With r²SCAN+rVV10, we obtain for C2F4 on the bare copper (111) surface (adsorbed as the whole molecule, 1.14 per square nanometre) a shortest C-Cu bond length between adsorbate and surface of 1.98 angstrom, a largest change in C-C bond length on adsorption of 0.204 angstrom and a largest Δr(C–F) upon adsorption of 0.104 angstrom.
Calculations on Y on Zn's site in Zn2SnO4 (P4122) (on the 4c site with 4 O neighbours at a mean 1.99 Å) with HSE06 (remark: a further charge may be stable; this method missed its lab check) yield a max. stable charge state q of 1 e and a lowest thermodynamically stable charge state of 0.00 e.